We ran r2SCAN meta-GGA on LaCr4Al8 (I4/mmm) and found that its bulk modulus is 93 GPa.